monoclinic Ti2MoZr6N3 (C2/m) / PBEsol / longitudinal speed of sound in a polycrystal 6.005 km/s / transverse speed of sound in a polycrystal 3.101 km/s / elastic Debye temperature 407.0 K
orthorhombic ordered PbSbO2Br0.5Cl0.5 (Amm2) / BEEF-vdW / longitudinal speed of sound in a polycrystal 3.278 km/s / transverse speed of sound in a polycrystal 1.791 km/s / elastic Debye temperature 216.8 K